Crystal, System, Theory, Remark, Zero-point-corrected log10 of the reverse reaction rate in s⁻¹ at 125 °C, Zero-point-corrected log10 of the reverse reaction rate in s⁻¹ at 400 °C
"near-interface Ga dangling bond backed by three N, Al2O3 on Al0.25Ga0.75N(0001)", "0.9 Å into the Al0.25Ga0.75N from interface 1, the Ga face, (0001), of Al0.25Ga0.75N against Al2O3, total charge 0, reaction: among the atoms of Ga-F + H2O, a step that breaks Ga-F, O-Al, Al-F and O-H and forms O-H, Al-O and Al-F", HISS + transition-state theory with a kT/h prefactor, one path at one site in one model; a more direct path may be much lower; not checked against measurements, -0.9, 5.0
regular In-O bond in the near-interface region of Al2O3 on the cation-terminated (001) surface of In0.5Ga0.5As, "0.5 Å into the amorphous Al2O3 from interface 1, the upper cation-terminated (001) face of In0.5Ga0.5As against Al2O3, total charge 0, reaction: among the atoms of In-O + HF, a step that breaks In-O and F-H and forms O-H", r2SCAN+rVV10 + transition-state theory with a kT/h prefactor, one path at one site in one model; a more direct path may be much lower; not checked against measurements, -0.2, 5.4